Calculated properties

With r²SCAN, we obtain for rhombohedral W2Ni3P (space group R-3m) a density of 13.45 g/cm³, a cohesive energy of 5.79 eV/atom and a states at Fermi level of 0.65 per eV per atom.